Ga$_4$Mo$_2$Ti$_3$Hf$_3$ (space group C2/m, #12) by HSE06 hybrid DFT -> heat of formation -0.43 eV/atom
In$_2$Ag$_3$Au (space group Pm, #6) by HSE06 hybrid DFT -> heat of formation -0.08 eV/atom
Nb$_4$Si$_3$GeSe$_4$ (space group I-42m, #121) by DFT-LDA -> heat of formation -0.67 eV/atom
ZnCd$_7$S$_8$ (space group P3m1, #156) by PET-MAD-S 1.6 (machine-learned potential) -> heat of formation -0.84 eV/atom
ZnCd$_5$S$_4$Te$_2$ (space group P3m1, #156) by PET-OMat-S (machine-learned potential) -> heat of formation -0.54 eV/atom
La2In3GaAl4 (space group Amm2) by HSE06 hybrid DFT -> heat of formation -0.37 eV/atom
CuCs$_4$KO$_2$Se (space group P4/mmm, #123) by MACE-MPA-0 (machine-learned potential) -> heat of formation -1.08 eV/atom
AlHf$_2$C (space group R3m, #160) by RPA@r²SCAN -> heat of formation -0.71 eV/atom
PbFeRuZr (space group F-43m, #216) by HSE06 hybrid DFT -> heat of formation 0.00 eV/atom
SnPt$_2$Ti$_2$Si (space group P-4m2, #115) by vdW-DF-C09 (remark: doubtful: it includes the strain energy of another functional's geometry) -> heat of formation -0.83 eV/atom
AuSr$_2$As (space group R-3m, #166) by rMS-RPBEl -> heat of formation -0.90 eV/atom
AlIn$_3$N$_4$ (space group Pm, #6) by MACE-MPA-0 (machine-learned potential) -> heat of formation -0.30 eV/atom
Hf$_3$CO$_2$ (space group Immm, #71) by OFR2 -> heat of formation -2.01 eV/atom
AuSnIn2 (space group Pm) by r²SCAN+SOC (remark: doubtful: it includes the strain energy of another functional's geometry) -> heat of formation -0.08 eV/atom
GaNaSe$_2$ (space group P-3m1, #164) by MS2 -> heat of formation -0.79 eV/atom
Ca$_4$SeTe$_3$ (space group Cmmm, #65) by r2SCAN meta-GGA -> heat of formation -2.00 eV/atom
Nb2As (space group I4/mmm) by r2SCAN meta-GGA -> heat of formation -0.51 eV/atom
SrClI (space group P4/nmm) by r²SCAN+D3(BJ) -> heat of formation -2.60 eV/atom
AlGaAg$_2$O$_4$ (space group Pnnm, #58) by optB88-vdW (remark: doubtful: it includes the strain energy of another functional's geometry) -> heat of formation -1.80 eV/atom
ZnAgCu$_2$ (space group P4mm, #99) by HSE06 hybrid DFT (remark: doubtful: it includes the strain energy of another functional's geometry) -> heat of formation -0.01 eV/atom
CuAu$_2$Ta (space group P4mm, #99) by HSE06 hybrid DFT (remark: doubtful: it includes the strain energy of another functional's geometry) -> heat of formation 0.02 eV/atom
Pb$_3$SnCaS$_5$ (space group Imm2, #44) by r2SCAN meta-GGA -> heat of formation -0.98 eV/atom
Cu$_2$Ti (space group Cmcm, #63) by r2SCAN meta-GGA -> heat of formation -0.12 eV/atom
ZnCsP (space group P-6m2, #187) by HSE06 hybrid DFT -> heat of formation -0.45 eV/atom
MnFe3 (space group Pm-3n) by r2SCAN meta-GGA (remark: doubtful: the cells may be in different spin or electronic states, so their differences needn't come from the stated change) -> heat of formation 0.18 eV/atom
NbMoO$_4$ (space group P-42$_1$m, #113) by DFT-LDA (remark: doubtful: it includes the strain energy of another functional's geometry) -> heat of formation -2.63 eV/atom
Au$_4$ZrMg$_2$Ge (space group P4/mmm, #123) by GGA-PBEsol -> heat of formation -0.42 eV/atom
CaCuAg (space group Imma) by r2SCAN meta-GGA -> heat of formation -0.13 eV/atom
NiV (space group P4/mmm, #123) by r2SCAN meta-GGA -> heat of formation -0.19 eV/atom
AuRbS$_2$O$_8$ (space group P-1, #2) by mBEEF -> heat of formation -1.49 eV/atom
ZnCd$_3$S$_4$ (space group Pmm2, #25) by vdW-DF-cx -> heat of formation -0.76 eV/atom
In$_2$Hg$_2$Sr (space group I4/mmm, #139) by LAK (remark: doubtful: it includes the strain energy of another functional's geometry) -> heat of formation -0.15 eV/atom